Calculations on Hg2CdSe3 [Cc, #9] with derived from HSE06, and from the study of doping limits (r2SCAN+rVV10, against HSE06's band edges) yield a doping-limit window width of 1.25 eV.
With DFT-HSE06, we obtain for Bi3PtGe6O18 [P1] a calculated min. direct gap of 2.96 eV.
With DFT-r2SCAN, we obtain for Mo2C [P-31m, #162] an A({0001})/A_total from the Wulff construction of 6.4 %.
Calculations on Si2ON2 [Cmc21] with DFT-HSE06 yield a calculated electronic band gap of 6.62 eV.
With DFT-r2SCAN, we obtain for Y2Al3Si [R-3m] a B0 of 90 GPa.
With r2SCAN+rVV10, we obtain for CrGeTe3 [R-3, #148] a formation enthalpy of -0.30 eV atom⁻¹.
With B3LYP, we obtain for Cu2Al2Se3S [C2] a volume per atom of 22.0 Å³/atom.
Calculations on ThTe2Br2 [C2/m] with r2SCAN+rVV10 yield a B0 of 20 GPa.
With DFT-r2SCAN, we obtain for Bi15Sc16RhO48 [R3, #146] a net magnetic moment μ of 0.00 μ_B/atom.
With DFT-r2SCAN, we obtain for Ag2SiTe2S [Cmc2_1, #36] a net magnetic moment μ of 0.00 μ_B/atom.
Calculations on Sc4SbS3 [P63/mmc] with r2SCAN+rVV10 yield a volume per atom of 19.2 Å³/atom.
With DFT-r2SCAN, we obtain for a dilute Se solute in TiMoC2 [R-3m] a heat of solution of selenium on the carbon sublattice of 1.47 eV, an E_sol(Se_C) at the solubility limit of 2.59 eV and a relaxation volume of Se on the C site of 15.6 Å3.
Calculations on CoTh5Se4 [I4/m, #87] with DFT-r2SCAN yield a ρ of 9.72 g/cm^3, a signed distance to the hull of all other phases (positive above) of 8 meV per atom, a cohesive energy per atom of 5.91 eV atom⁻¹ and a DOS at EF of 0.57 per eV per atom.
With DFT-r2SCAN, we obtain for a (10-10)-oriented surface of Hf2CAs [P6_3/mmc, #194] a surface energy γ of 1.52 J/m².
Calculations on a (301)-oriented surface of Zr2V3Si4 [Pnma, #62] with DFT-r2SCAN yield a surface energy γ of 2.38 J/m².
Calculations on Cs2Zn3GeSb4 [C222, #21] with DFT-r2SCAN yield a net magnetic moment μ of 0.00 μ_B/atom.